{"compound": "reaction Mo(CH2CHCH2)Cp(CO)2* → Mo(CH2CHCH2)Cp(CO)* + CO* on Mo(321) precovered with 10.8 H per nm²", "system": "1.67 nm² cell", "method": "optB88-vdW//rev-vdW-DF2", "remark": "the same calculation in rev-vdW-DF2 missed its lab check on clean surfaces' barriers; an adsorbate's ring lies on the surface, and has nearly left its metal; the saddle has no imaginary mode on a rigid slab", "reaction barrier measured from the adsorbed reactant [eV]": 0.09}
{"compound": "clean Ag(111)", "system": "Cl atom (bonded to 3 Ag of the surface) of the adsorbed product of the step MoO2Cl2 → MoO2Cl* + Cl*, coverage 0.87 per nm²", "method": "RPBE ΔSCF on r2SCAN+rVV10 geometries", "remark": "its lab check passed, but had no case like this; the product may have lower forms", "Cl 2p3/2 core-level binding energy (CLBE, Fermi-level reference, aligned to one measured peak) [eV]": 197.68}
{"compound": "AuAl₂", "space_group": "Fm-3m", "system": "vacancy-assisted Hf migration, on Al's site, paired with a vacancy of Al", "method": "PBEsol on r2SCAN geometries", "remark": "the same calculation in r2SCAN missed its lab check", "extrinsic diffusion activation energy (fixed vacancy concentration) [eV]": 0.82}
{"compound": "TiI4 adsorbed on bare monoclinic ZrO2(-111)", "system": "coverage 0.75 per nm², intact", "method": "rev-vdW-DF2//r2SCAN+rVV10", "remark": "not checked against measurements; at best metastable, as a reacted form is lower in r2SCAN+rVV10", "E_ads (negative for stable adsorption) [eV]": -2.70}
{"compound": "InGaZnO₄", "space_group": "P2/m", "system": "defect pair of a W atom occupying an In lattice site and a Zn-on-Ga antisite, Ga and Zn ordered in rows, charge 0, spin 1, on the In site with 6 O at a mean 2.19 Å, about Cs symmetry, nucleus: O with 1 W at 2.03 Å, 1 Zn at 2.05 Å and 2 In at 2.19 to 2.24 Å, 2.03 Å from the atom with the most spin, mean of 2 alike", "method": "HSE06", "remark": "sensitive to the k-mesh", "oxygen-17 hyperfine interaction tensor eigenvalue closest to zero [MHz]": 1.20, "¹⁷O HFC principal value A_ii (second largest in magnitude) [MHz]": 2.07, "¹⁷O HFC principal value A_ii (greatest in magnitude) [MHz]": -6.30, "core correction A_1c to the ¹⁷O Fermi-contact hyperfine coupling [MHz]": 0.38}
{"compound": "intermediate of the gas-phase silylation Cu(dmap)2 + SiHCl3 → Cu(SiCl3)(dmap) + Hdmap", "system": "doublet, whose only reacting bonds are the old Cu-O and the new H-O; Hdmap: 1-dimethylamino-2-propanol, dmap: 1-dimethylamino-2-propoxide", "method": "PBE0-D3(BJ)//ωB97X-D3(BJ)", "remark": "not checked against measurements", "relative enthalpy ΔH at 298 K (isolated reactants taken as zero) [kJ mol⁻¹]": 4.9}
{"compound": "galena (PbS)", "space_group": "Fm-3m", "system": "interstitial Cr", "method": "r2SCAN+rVV10 with HSE06 band edges", "remark": "a lower state may be missing; this method missed its lab check on levels", "zero-phonon line for electron capture in charge state +2 [eV]": 0.48, "relaxation energy for electron capture in charge state +2 [eV]": 0.33, "⟨ħω⟩ (e⁻ capture, initial q = +2) [meV]": 22, "lower bound on the HR factor for electron capture at charge +2": 15.4, "classical CC-diagram barrier to nonradiative electron trapping by a defect of charge +2 [eV]": 0.02}
{"compound": "anatase TiO₂ co-doped with 1 V on Ti and 1 N on O sites per 16 formula units", "system": "lowest arrangement found, stress-free, space group Pm", "method": "DD-PBE0 on r2SCAN+rVV10 geometries", "remark": "not checked against measurements", "computed band gap [eV]": 3.1}
{"compound": "missing O atom near the interface of amorphous SiO₂ with amorphous InGaZnO₄", "system": "6.4 Å into the amorphous InGaZnO4 from interface 1", "method": "HISS", "remark": "one site in one model; one charge is only metastable; the glass itself may hold the carrier; the defect moves or rebonds away from this site; a lower structure may be missing; the same calculation in HSE06 missed its lab check", "Fermi level above the amorphous InGaZnO₄ VBM at which charge states +2 and 0 have equal formation energy [eV]": 3.81}
{"compound": "an adatom of Ge on free-standing monolayer h-BN", "method": "HSE06", "remark": "such sites, shapes and spins missed their lab check", "N_↑ − N_↓ (q = 0) [μ_B]": 2, "distance from Ge to the nearest N atom, charge state q = 0 [Å]": 2.40, "Bader charge on Ge (q = 0) [e]": 0.02, "N_↑ − N_↓ (q = -1) [μ_B]": 3}
{"compound": "amorphous Si3N4 with 4.3 NH2 and 4.3 NH per nm²", "system": "band of the N-H stretch of NH bonded to Hf and Si (one mode per cell) at the reacting site after the step N-H* + HfCl4 → N-HfCl3* + HCl, 1.2 nm² cell", "method": "r2SCAN+rVV10", "remark": "not checked against measurements; one small patch, and a learned potential made the glass; the product may have lower forms", "absolute IR intensity A per cell (E-field perpendicular to the surface) [km/mol]": 1.6}
{"compound": "Zn₄SeS₃", "space_group": "P-43m", "system": "Sb atom occupying a Zn lattice site, an ordered alloy", "method": "r²SCAN", "unpaired-spin count for q = +2": 1, "unpaired-spin count for q = +1": 0.0, "unpaired-spin count for q = 0": 1, "unpaired-spin count for q = -1": 0.0, "local magnetic moment on the Sb atom in charge state +2, within its PAW sphere [μ_B]": 0.12, "local magnetic moment on the Sb atom in charge state 0, within its PAW sphere [μ_B]": 0.28}
{"compound": "one nitrogen atom introduced into the amorphous Ta₅₀N₃₂O₁₈ structure", "system": "in one cell, at the highest saddle of the easiest endless path, with nearby atoms Ta 1.95, Ta 1.96, Ta 2.02, Ta 2.15 Å away, without zero-point energy", "method": "RPBE on rescaled r2SCAN geometries", "remark": "not checked against measurements; a site's energy may be too low, if the glass itself settled; a most stable site has a host atom moved to another place, and a lower one may have been missed; exchange with the host's own atoms wasn't searched, and may be easier; for H in metallic glasses such barriers are mostly above the measured ones; a learned potential made the glass", "diffusivity activation energy (E_a) [eV]": 2.93}
{"compound": "indium zinc oxide (amorphous, 5 In per 1 Zn)", "system": "In atom (bonded to 6 O; 3.75 Å from the defect) at an O vacancy with one H 2.3 Å away (charge -1; as H on metal; the missing O was bonded to 1 In and 2 Zn; the metals nearest to the vacant site are Zn at 1.5 Å, Zn at 1.6 Å, In at 1.8 Å, In at 3.0 Å and In at 3.7 Å)", "method": "HSE06 on r2SCAN geometries", "remark": "such values missed their lab check, which had only other elements; a learned potential made the glass; it may ionize in a larger cell; metals trap two of the electrons, and in HSE06 such forms are almost never as stable as charge +1", "¹¹⁵In NMR quadrupolar coupling parameter C_Q [MHz]": 182}
{"compound": "indium gallium oxide (amorphous, 1 In per 5 Ga)", "system": "Ga atom (bonded to 5 O; 3.82 Å from the defect) at interstitial H (charge +1; as a hydroxyl; nearest metals Ga at 2.3 Å, Ga at 2.5 Å, In at 2.5 Å, Ga at 2.6 Å and Ga at 3.0 Å)", "method": "r²SCAN", "remark": "such values missed their lab check; a learned potential made the glass", "⁷¹Ga C_Q [MHz]": -11.9, "EFG asymmetry parameter η": 0.18}
{"compound": "the gas-phase ligand exchange WO(C2H5)F3 + Zn(C2H5)2 → WO(C2H5)2F2 + Zn(C2H5)F", "method": "transition-state theory with Eckart tunneling on r2SCAN-D4//ωB97X-D3(BJ)", "remark": "not checked against measurements; overstated, as the saddle lies below the reactants", "log₁₀ of the rate coefficient in cm³ molecule⁻¹ s⁻¹ at 100 °C in the high-pressure limit": -15.5, "log₁₀ of the rate coefficient in cm³ molecule⁻¹ s⁻¹ at 200 °C in the high-pressure limit": -15.7, "log₁₀ of the rate coefficient in cm³ molecule⁻¹ s⁻¹ at 300 °C in the high-pressure limit": -15.8, "log₁₀ of the rate coefficient in cm³ molecule⁻¹ s⁻¹ at 400 °C in the high-pressure limit": -15.8}
{"compound": "GaAs", "system": "defect pair of an O atom occupying an As lattice site and a S atom occupying an As lattice site, charge +1, spin 1/2, about Cs symmetry, nucleus: As with 4 Ga at 2.45 to 2.46 Å, 6.23 Å from the atom with the most spin, mean of 2 alike", "method": "HSE06", "remark": "this charge is never the stable one; the isotropic part lacks core polarization; in a test radical the isotropic part was over 25% off the all-electron value", "⁷⁵As hyperfine principal component A_1 (ordered by increasing magnitude) [MHz]": 31.7, "⁷⁵As hyperfine principal component A_2 (ordered by magnitude) [MHz]": 32.7, "principal HFCC A(⁷⁵As), greatest in magnitude [MHz]": 50.3}
{"compound": "amorphous Al₂O₃ on an amorphous In₃GaZn₂O₈ substrate", "system": "Ga atom (bonded to 4 O at 1.81 to 1.86 Å; 3.4 Å from the defect's centre; 0.2 Å into the amorphous In3GaZn2O8 from the interface) at an O vacancy with added NH (charge +6; 0.6 Å into the amorphous In3GaZn2O8 from the interface) in a stack", "method": "HSE06 ΔSCF", "remark": "atoms' shifts narrowly missed their lab check; one small model of the interface; includes a wider rearrangement of the stack; an unsure alignment; atoms move off their sites; the passivant doesn't stay bonded at the defect", "Ga 2p CLS vs. mean BE inside defect-free a-In₃GaZn₂O₈ [eV]": 0.66}
{"compound": "IrSi", "space_group": "Pnma", "system": "Ag atom occupying a Si lattice site", "method": "PBEsol on r2SCAN geometries", "remark": "not checked against measurements", "Ag impurity formation energy, referenced to bulk Ag and bulk Si [eV]": 3.49}
{"compound": "the reaction Rh(MeCp)(chd)* + H* → Rh(chd)* + MeCpH* on Rh(100)", "system": "MeCpH: 1-methylcyclopentadiene, chd: 1,3-cyclohexadiene", "method": "r2SCAN+rVV10//rev-vdW-DF2", "remark": "this method puts whole depositions too far uphill; an adsorbed state has a lower form, perhaps behind a barrier", "reaction energy relative to isolated adsorbed species, without coadsorbate interactions [eV]": -2.38}
{"compound": "reaction Ni(CH2CHCH2)(Cp)* → Ni(Cp)* + CH2CHCH2* on Ni/Si-terminated NiSi(111) precovered with 1.7 CH2CHCH2 per nm²", "system": "1.16 nm² cell", "method": "harmonic transition-state theory on RPBE//rev-vdW-DF2", "remark": "only an estimate, as no saddle converged; may be too fast, as any rise to the separated fragments isn't counted", "decadic logarithm of the forward rate coefficient in s⁻¹ at 200 °C": 9.4, "decadic logarithm of the forward rate coefficient in s⁻¹ at 300 °C": 10.1, "decadic logarithm of the forward rate coefficient in s⁻¹ at 400 °C": 10.6, "log10 of the probability of reaction per impinging gas molecule at 300 °C, provided the layer does not block it": -5.8}
{"compound": "Li/Y co-substituted wurtzite ZnO with cation-site fractions of 8.33% Li and 8.33% Y", "system": "stress-free, one quasi-random Zn40Li4Y4O48 cell", "method": "LDA", "remark": "not checked against measurements", "piezoelectrically stiffened longitudinal sound velocity along the c axis [km s⁻¹]": 5.94}
{"compound": "4H-SiC", "space_group": "P63mc", "system": "interstitial Ta, 4H polytype, charge +2, spin 1/2, about Cs symmetry, nucleus: C with 4 Si at 1.88 to 1.89 Å, 4.61 Å from the atom with the most spin, mean of 2 alike", "method": "r2SCAN on HSE06 geometries", "Voronoi spin population of the atom [electrons]": 0.008}
{"compound": "SiH2I adsorbed on Si-terminated NbSi2(10-12) precovered with 6.5 Br per nm²", "system": "1.53 nm² cell", "method": "r2SCAN+rVV10//rev-vdW-DF2", "remark": "the same calculation in rev-vdW-DF2 missed its lab check on clean surfaces; the surface itself rearranges; the layer rearranges into a higher form than its reference, and a lower one may exist", "formation energy relative to SiH₄(g), HI(g) and H₂(g) [eV]": -0.56}
{"compound": "fluorinated (-111) facet of m-ZrO₂ carrying 18.0 F per square nanometre", "system": "top Zr atom (originally bonded to 6 F; already out on the surface, 6.4 Å from its lattice site), in a rebuilt form of the surface, 1.33 nm² cell", "method": "r2SCAN+rVV10", "remark": "the surface has many rebuilt forms, and lower ones may exist; the surface is metastable, as it has a lower form", "net Bader charge on the Zr atom [e]": 2.82, "shortest bond length between the Zr atom and the surface [Å]": 2.21}
{"compound": "amorphous Si:H at 10 at.% H concentration (cell composition H₁₂Si₁₀₈)", "system": "reaction Si-H + NH3 → Si-NH2 + H2 of one molecule with one Si-H bond, at one 1.5 Å bond picked for a low transition state, with the attacked Si bonded to H at 1.50, Si at 2.35, Si at 2.36 and Si at 2.38 Å, and the leaving H to 1 Si", "method": "rev-vdW-DF2 on r2SCAN+rVV10 geometries", "remark": "not checked against measurements; a learned potential made the glass; other bonds change too; some cells of the glass have a lower form", "energy of the unreacted molecule adjacent to the bond vs. the isolated molecule and guest-free glass [eV]": -1.15}
{"compound": "Pt", "space_group": "Fm-3m", "system": "in tension along [111], other stresses relaxed", "method": "r²SCAN", "remark": "a lower, probably false magnetic state was set aside", "strain energy at 1% tensile strain [meV/atom]": 0.7, "strain energy at 2.5% tensile strain [meV/atom]": 4.2}
{"compound": "Ga₂O₃", "space_group": "C2/m", "system": "(111) face, β-gallia-type structure, axes b < c < a, β = 104°, 17.9 Å slab, relaxed in the 1×1 cell, cut between atomic planes 1.16 Å apart, with O outermost on both sides, on one of the slab's two faces, for the O atom 0.13 Å below the outermost atom", "method": "r²SCAN", "remark": "a lower structure may be missing", "outward displacement from the ideal bulk position [Å]": -0.02, "in-plane displacement from the bulk position [Å]": 0.13, "Bader charge [e]": -1.27, "nearest O–Ga separation [Å]": 1.814}
{"compound": "alpha-Al₂O₃", "space_group": "R-3c", "system": "defect pair of a Ge atom occupying an Al lattice site and a missing Al atom, in its lowest form at each charge", "method": "DD-r2SCAN", "remark": "the spin is unsure; the supercell may bias an open shell's anisotropy; not checked against measurements", "P_min (q = 0), lowest principal value of the elastic dipole tensor P_ij (P > 0 for expansion) [eV]": 4.1, "median of the three elastic dipole tensor eigenvalues for the defect with charge 0 (positive when the crystal tends to expand) [eV]": 6.5, "P_1 in the 0 charge state (elastic dipole principal values ordered P_1 ≥ P_2 ≥ P_3, positive for dilatation of the crystal) [eV]": 9.6}
{"compound": "indium zinc oxide (amorphous, 1 In per 2 Zn)", "system": "O atom (bonded to 1 In and 3 Zn at 1.97 to 2.10 Å), defect-free, quenched sample 5", "method": "r2SCAN with semicore states", "remark": "such values missed their lab check; a learned potential made the glass", "electric quadrupole coupling constant C_Q of the O-17 nucleus [MHz]": -1.62}
{"compound": "vacant N site near the interface between a monolayer of WSe₂ and its h-BN overlayer", "system": "1.9 Å into the h-BN from interface 1, at a site bonded to 3 B", "method": "HSE06+D3(BJ)", "remark": "one site in one model", "total spin moment in charge state 0 [μ_B]": 1, "shortest distance between B atoms on opposite sides of the vacancy, charge state 0 [Å]": 2.20, "Hirshfeld spin population of the most spin-polarized atom, B, charge state 0 [μ_B]": 0.31}
{"compound": "hydroxylated (0001) slab of wurtzite ZnO (bridging OH: 5.6 nm⁻²)", "system": "C atom (bonded to O and 2 C, and to O of the surface) of intact adsorbed acetylacetone (enol), coverage 0.92 per nm²", "method": "PBEsol ΔSCF on r2SCAN+rVV10 geometries", "remark": "not checked against measurements; the slab has an unscreened polarization field; at best metastable, as a reacted form is lower; a bond of the surface opens", "C 1s core-level shift relative to C bonded to O and 2 C in gas-phase Hacac (heavy-atom neighbors at 1.31, 1.38 and 1.49 Å) [eV]": -1.81}